Computed values

At the DFT-r2SCAN level, an excess Ir atom in borophosphosilicate glass with B/Si = 3/14 and P/Si = 2/14 (in the +1 charge state, mean over the most stable site of each cell) (remark: this method missed its lab check; the glass is a bond-switching model) shows a nearest-neighbour distance from Ir of 2.04 Å.